{"compound": "Ga3AlAs4", "space_group": "#160", "method": "GFN1-xTB (tight binding)", "remark": "without LO-TO splitting", "highest-frequency Γ mode without LO–TO splitting [cm^-1]": 331}
{"compound": "MgHg4Se2Te3", "space_group": "#119", "method": "HSE06", "calculated band gap [eV]": 0.39}